transition-state theory on ωB97M-V//r2SCAN+rVV10 gives the reaction F* + Hf(NEtMe)4 → NEtMe* + HfF(NEtMe)3 (Hf(NEtMe)4 = tetrakis(ethylmethylamido)hafnium) on amorphous HfO2 with 6.7 F per nm² (1.19 nm² cell, gas at 10 Pa) (remark: r2SCAN+rVV10 missed its lab check on sticking probabilities; a higher saddle may lie on the way; crowded by its periodic images; one patch of a glass that a learned potential made; the slab has a lower form) an Arrhenius activation energy of the reaction from the adsorbed state at 250 °C of 0.59 eV, a log10 of the forward rate constant from the adsorbed state (s⁻¹) at 250 °C of 5.6, a log10 of the backward rate constant (s⁻¹) at 250 °C of 9.1 and a log10 of the forward rate per site in s⁻¹ at 250 °C, ignoring the reverse reaction of 4.0.